We ran G0W0 with spin-orbit coupling on Bi7Ta3O18 in P1 and found that its calculated E_gap is 3.67 eV.
When WAg8Ge7Si8P24 in #8 is calculated with r2SCAN (remark: the magnetic order is undecided), the largest local moment is 0.25 Bohr magnetons, the saturation magnetisation μ_0M_s is 0.00 T, the spin polarization ratio at the Fermi energy (absolute value) is 0.00 % and the E(lowest non-FM order) − E(FM) is -4 meV per magnetic atom.
We ran the study of adsorption in HSE06 (starting from r²SCAN's structures) on the (0001) surface of Hf2ZrC2 in #166 and found that its E_ads(H) from HSE06 is -1.574 eV.
When the (51-1) surface of Ba19Ga9N9 in #12 is calculated with r²SCAN+rVV10, the WF is 2.10 eV.
When the (100) surface of Mg2ZrCu in #139 is calculated with r2SCAN, the surface formation energy is 1.40 J/m².
When a neutral Se vacancy in Bi3AuSe2 in P-3m1 is calculated with r2SCAN, the change in net magnetic moment per vacancy is 0.00 Bohr magnetons.
We ran r2SCAN on SrZn4O5 in P63mc and found that its r2SCAN high-frequency relative permittivity is 4.24.
When the (0001) surface of Pb3(BO3)2 in #148 is calculated with r²SCAN+rVV10, the surface formation energy is 0.13 J/m².
We ran r²SCANh on Mg8SnGe7As12P4 in #1 and found that its calculated band gap with SOC is 1.87 eV, its ρ_calc is 3.96 g/cc and its E_hull (compound itself excluded from the hull) is 14 meV per atom.
We ran HSE06 with spin-orbit coupling on Sb3AsS6 in #26 and found that its difference between the direct and fundamental band gaps (HSE06+SOC) is 0.03 eV and its HSE06 band gap reduction due to spin-orbit coupling is 0.02 eV.
When the (110) surface of In7AlAs8 in #216 is calculated with HSE06, as a correction to r²SCAN+rVV10, the ionization energy (HSE06) is 5.27 eV and the EA (HSE06, most stable surface) is 4.39 eV.
We ran r2SCAN on Nb5Mo in #123 and found that its ρ_calc is 8.84 g/cc, its E_hull (compound itself excluded from the hull) is 6 meV per atom, its cohesive energy per atom is 6.34 eV per atom and its total density of states (TDOS) at E_F is 1.11 per eV per atom.
Measurements on AgAlSnSe4 (tetragonal) find a band gap of 1.85 eV. We ran HSE06+D3 on AgAlSnSe4 in #82 and found that its calculated minimum direct band gap is 2.16 eV, its calculated band gap with SOC is 2.04 eV, its ρ_calc is 5.27 g/cc and its E_hull (compound itself excluded from the hull) is 21 meV per atom.
When AgGe2Sb3 in #9 is calculated with r²SCAN+rVV10, the E_f is 0.14 eV per atom.
Measurements on Dy6Mn23 (Fm-3m) find a saturation moment per atom of 1.78 μB. When Dy6Mn23 in #225 is calculated with r2SCAN (remark: 4f moments left out), the largest local moment is 3.83 Bohr magnetons, the saturation magnetisation μ_0M_s is 0.79 T and the spin polarization ratio at the Fermi energy (absolute value) is 82 %.
We ran HSE06 on cubic pyrochlore yttrium pyrogermanate and found that its calculated E_gap is 5.19 eV.
When Pt4B3 in #15 is calculated with r2SCAN, the ρ_calc is 15.31 g/cc, the E_hull (compound itself excluded from the hull) is 63 meV per atom, the cohesive energy per atom is 6.08 eV per atom and the total density of states (TDOS) at E_F is 0.25 per eV per atom.
We ran r²SCAN+rVV10 on Cu5Zn8 in #217 and found that its equilibrium crystal shape (ECS) elongation is 1, its flatness of the Wulff construction is 1, its weighted surface energy of the Wulff shape is 1.672 J/m², its energy of formation for a particle 5 nanometres in size is 0.035 eV per atom and its sphericity of the Wulff shape is 0.97.
We ran r2SCAN on the (110) surface of Gd3InSi in #65 and found that its surface formation energy is 1.10 J/m².
When the (01-1) surface of rhodonite (manganese metasilicate) is calculated with r²SCAN+U, the surface formation energy is 0.68 J/m².
In the lab, CdSiAs2 (I-42d) shows a band gap of 1.55 eV (chalcopyrite). We ran HSE06 on chalcopyrite cadmium silicon arsenide and found that its calculated E_gap is 1.52 eV.
We ran LDA against the same mixture relaxed again on Ti2AsTe2 in #166 (compare: mixture) and found that its energy above the competing phase assemblage in the local-density approximation is -10 meV per atom.
When HgMnAl4Se8 in #81 is calculated with r2SCAN, the E_f is -0.92 eV per atom.
We ran r²SCAN+rVV10 on the (102) surface of lead bromide iodide (PbIBr) in #62 and found that its surface formation energy is 0.30 J/m².
When Zn2Al2S5 in #4 (put: acceptor, on: cation, density: 19, kelvin: 700, level: hse06-edges, depth: 2.2) is calculated with py-sc-fermi, on r²SCAN's energies with HSE06's band edges (remark: or less, with a chosen level of 2.2 eV), the log10 valence-band hole density (cm⁻³, T = 700 K) is 7.5.
We ran r2SCAN on the (102) surface of MnCoAl2 in #123 and found that its r²SCAN adsorption energy of F is -1.604 eV.
When the (3-2-12) surface of Sr6CaHf(BO3)6 in #148 is calculated with r2SCAN, the VBM depth below vacuum (semi-local functional) is 6.58 eV and the electron affinity (semilocal DFT) is 1.27 eV.
When RuBe4Zn in F-43m is calculated with r2SCAN, the shear modulus is 78 GPa and the modulus of elasticity in tension is 203 GPa.
When the (131) surface of Fe2Ni in #63 is calculated with r2SCAN, the surface formation energy is 2.23 J/m².
We ran r2SCAN on Ca6Ag16N in #229 and found that its K_0 is 74 GPa.
We ran r2SCAN on FeRh3Sb8 in #10 and found that its shear modulus is 54 GPa and its modulus of elasticity in tension is 137 GPa.
We ran r2SCAN on the (110) surface of Zn3P2S8 in #5 (remark: perhaps lowered by a distortion) and found that its surface formation energy is 0.21 J/m².